First-principles data

## alpha-cristobalite SiO₂ (101) surface carrying 4.9 × 10¹⁴ single silanols/cm², band of the wag of NH2 bonded to Mo (one mode per cell) at the reacting site after the step O-MoOCl3* + NH3 → O-MoOCl2(NH2)* + HCl (earlier: MoOCl4 binds at O-H and loses Cl as HCl), 1.6 nm² supercell
rev-vdW-DF2 results
remark: not checked against measurements; the product may have lower forms
infrared intensity (per cell, field normal to the surface): 0.1 km/mol

## Si(111), with one OH on each top Si atom, band of the symmetric Si-O stretch of O bonded to two Si (mixed with the symmetric Si-C stretch of CH3 bonded to Si; one mode per cell) at the reacting site after the step O-H* + SiMe3(NMe2) → O-SiMe3* + HNMe2, 1.2 nm² cell
r2SCAN+rVV10 results
remark: not checked against measurements; an idealized termination; the product may have lower forms
infrared intensity (per cell, field normal to the surface): 0.1 km/mol